{"formula": "freestanding HfO2 thin film with (111) orientation and 5 cation layers derived from the R3 bulk structure", "case": "indexed on a 5.1 × 5.1 × 5.1 Å cell, with 4 H2O taken up on each face per 44 Å² cell, faces named by its polarization as cut", "xc": "PBEsol on r²SCAN+rVV10 geometries", "remark": "not checked against measurements; the film left that phase as it relaxed, and what it became depends on the search; some molecules are loosely bound and turn easily; sensitive to the arrangement of H", "vacuum level at the polarization's positive face minus that at its negative face [eV]": 1.44}
{"formula": "Pca2_1 Hf0.5Zr0.5O2 (101) slab in vacuum (8 cation layers)", "case": "P_s along c, interleaved Hf and Zr atomic layers, H⁺(ads) on the negative surface and OH⁻(ads) on the positive, 1 each per 37 Å² cell", "xc": "r²SCAN on r²SCAN+rVV10 geometries", "remark": "not checked against measurements; sensitive to the arrangement of H", "vacuum level at the polarization's positive face minus that at its negative face [eV]": 0.15}
{"formula": "Pca2_1 ZrO2 (111) slab in vacuum (5 cation layers)", "case": "bulk P along [001], NH-substituted surfaces (2 O replaced per 46 Å² on each)", "xc": "r²SCAN on r²SCAN+rVV10 geometries", "remark": "not checked against measurements; sensitive to the arrangement of H", "vacuum level at the polarization's positive face minus that at its negative face [eV]": -1.41}